First-principles data

| formula | case | method | remark | result |
|---|---|---|---|---|
| α-cristobalite SiO2(101) with 4.9 NH2 per nm² | band of the antisymmetric N-H stretch of NH2 bonded to Si (2 modes per cell) at the reacting site after the step N-H* + HfCl4 → N-HfCl3* + HCl, 1.6 nm² cell | r²SCAN+rVV10 | one of several forms of this termination; the product may have lower forms | mean length of the stretching bonds 1.014 Å; Cartesian force constant between the bond's two atoms (along the bond) 41.1 eV/Å² |
| amorphous Si₃N₄ at surface coverages of 4.3 nm⁻² for NH₂ and 4.3 nm⁻² for NH | band of the antisymmetric Si-N stretch of N bonded to Hf and three Si (the higher in wavenumber of 2 such; 2 modes per cell) at the reacting site after the step N-H* + HfCl4 → N-HfCl3* + HCl, 1.2 nm² cell | rev-vdW-DF2 | one small patch, and a learned potential made the glass; the product may have lower forms | mean length of the stretching bonds 1.785 Å |